Computed values

Within VASP (PBEsol with hybrid band edges), 700 °C-grown GaSb + 33% AlSb alloy (anion share 0.5, Mg dopant at 10^16.6 atoms/cm³) is found to have a base-10 logarithm of the hole concentration per cm³ of 16.84, a log10 of the solubility limit in cm⁻³ of 19.24 and a solute supersaturation Δμ of -0.782 eV.
GeSi grown at 900 °C with 40% Si and Ga doping of 10^18.6 cm⁻³ was studied in VASP (PBEsol with hybrid band edges), where its base-10 logarithm of the hole concentration per cm³ equals 18.60 and its solute supersaturation Δμ equals -0.761 eV.
Within VASP (PBEsol with hybrid band edges), CuInSe₂ with 10^17.2 lithium dopant atoms per cubic centimetre, synthesized at 600 °C with the anion share set to 1 and the copper share to 1 is found to have a base-10 logarithm of the hole concentration per cm³ of 17.22, a log10 of the compensating charge density in cm⁻³ of 20.25 and a solute supersaturation Δμ of -0.798 eV.
Within VASP (PBEsol with hybrid band edges), a crystal of InP grown at anion share 0 and a temperature of 950 °C, with magnesium doping of 10^17.3 per cm³ is found to have a base-10 logarithm of the hole concentration per cm³ of 17.26, an acceptor level above the valence band maximum of 0.0331 eV, a log10 of the solubility limit in cm⁻³ of 19.98 and a solute supersaturation Δμ of -0.659 eV.
Ga-doped Ge (10^20.44 cm⁻³) grown at 900 °C was studied in HSE (25% exact exchange in Si, 33% in Ge) defect energies with mass action, where its base-10 logarithm of the hole concentration per cm³ equals 20.44.
Within VASP (PBEsol), a sample of GaAs grown at 550 °C (anion share 0.5) with 10^19 Mg and 10^17.5 O dopant atoms per cubic centimeter is found to have a base-10 logarithm of the hole concentration per cm³ of 18.99, a log10 of the compensating charge density in cm⁻³ of 13.24 and a solute supersaturation Δμ of 1.15 eV.
a crystal of GaAs grown at anion share 0.3 and a temperature of 800 °C, with cadmium doping of 10^18.2 per cm³ was studied in HSE (33% exact exchange) defect energies in mass action, where its base-10 logarithm of the hole concentration per cm³ equals 18.03 and its solute supersaturation Δμ equals -0.175 eV.
Within our DFT code (r²SCAN), (P, O)-codoped MoS₂ (10^19.2 and 10^16.6 cm⁻³, respectively) grown at 1100 °C with anion share 0.55 under a hydrogen partial pressure of 10^−4 bar and post-annealed at 600 °C (remark: hydrogen from H2 or its compound with the anion, whichever gives it the lower chemical potential) is found to have a base-10 logarithm of the hole concentration per cm³ of 18.57, an acceptor level above the valence band maximum of 0.109 eV and a solute supersaturation Δμ of -0.0790 eV.
Within HSE (33% exact exchange) defect energies in mass action, a crystal of SnS grown at anion share 1 and a temperature of 300 °C, with silver doping of 10^19.1 per cm³ is found to have a base-10 logarithm of the hole concentration per cm³ of 19.10, a log10 of the compensating charge density in cm⁻³ of 13.75 and a solute supersaturation Δμ of 0.00737 eV.
a crystal of MoSe₂ grown at anion share 0.8 and a temperature of 900 °C, with niobium doping of 10^20.6 per cm³ was studied in our DFT code (r²SCAN), where its base-10 logarithm of the hole concentration per cm³ equals 20.60, its acceptor level above the valence band maximum equals 0.0840 eV, its log10 of the solubility limit in cm⁻³ equals 20.85 and its solute supersaturation Δμ equals -0.150 eV.
a crystal of SnSe grown at anion share 1 and a temperature of 300 °C, with sodium doping of 10^18.63 per cm³ was studied in HSE (33% exact exchange) defect energies in mass action, where its base-10 logarithm of the hole concentration per cm³ equals 18.64, its log10 of the compensating charge density in cm⁻³ equals 12.79 and its solute supersaturation Δμ equals -0.0300 eV.
a crystal of GaSb grown at anion share 0.5 and a temperature of 600 °C, with zinc doping of 10^18.95 per cm³ was studied in VASP (PBEsol with hybrid band edges), where its base-10 logarithm of the hole concentration per cm³ equals 18.96, its acceptor level above the valence band maximum equals 0.0107 eV, its log10 of the compensating charge density in cm⁻³ equals 15.09 and its solute supersaturation Δμ equals -0.539 eV.